Calculated properties

Calculations on trigonal ZrTe2 in P-3m1 with PBE+D3(BJ) yield an ab-plane ρ × λ of 22.32 10⁻¹⁶ Ω m² and a ρ_0 × λ (∥ c) of 65.88 10⁻¹⁶ Ω m².